Formula, Symmetry, System, Method, Remark, Net magnetic moment [μB/atom]
HfWCu4, F-43m, on the lattice of HfWZn4, HSE03, -, 0.60
Ba2SrMn2O8, R-3m, -1.5% biaxial strain in the (0001) plane, PBEsol+SOC, -, 0.31
CaCoOS, Cmc2_1, -, TASK, -, 0.00
FeCo2PdN, P4/mmm, -, PBEsol+SOC, -, 1.22
MnCu2Ga, Fm-3m, -, OFR2, -, 0.91
LaCoNiAs2, I-4m2, -3% uniaxial strain along [001], r2SCAN, doubtful: it relaxed to a cell whose proportions differ from the given one's by over 8%, 0.37
stannite Ag2CoSnS4, -, -0.8% biaxial strain in the (100) plane, vdW-DF, -, 0.00
SrMn2F6, P-31m, -, r2SCAN0, -, 1.11
CuSnO3, Pmma, -, rVV10, -, 0.20
La2MnZnN, P4/mmm, -, PBEsol, -, 0.00
KSmSe2, R-3m, at 1.5 GPa, PBEsol+U, -, 1.27
TaCo2Ni, P4/mmm, -, r2SCAN+rVV10, -, 0.22
Fe5NiGa2, I4/mmm, -, PBEsol+SOC, -, 1.49
YbNi4Zn, F-43m, on the lattice of YbNi4Au, LDA, doubtful; 4f moments left out, 0.00
Sc2Ti3Ir, R-3m, -, HSE06, -, 0.79
NiO, P3m1, -, AM05, -, 0.91